First-principles data

Compound & Symmetry & System & Method & Work function [eV] \\
\hline
AlCu & R$\bar{3}$m, rhombohedral & (10$\bar{1}$1) surface, 7.2 Å thin film & GGA-PBE & 4.29 \\